{"compound": "zinc-blende GaAs", "space_group": "F-43m", "system": "Sb on Ga's site, charge +2, no free-carrier scattering, 1e20 defects/cm³", "method": "HSE06 (partly with r2SCAN force constants) + T-matrix and Boltzmann transport", "remark": "the same calculation in r2SCAN missed its lab check on dopants that give free carriers; the defect's scattering is probably a little low; the change in the bonds probably reaches beyond the atoms calculated; from a small supercell, whose images affect the defect strongly", "lattice thermal conductivity κ_L at 200 K [W m⁻¹ K⁻¹]": 52.2, "lattice thermal conductivity κ_L at 400 K [W m⁻¹ K⁻¹]": 27.0, "lattice thermal conductivity κ_L at 600 K [W m⁻¹ K⁻¹]": 18.0}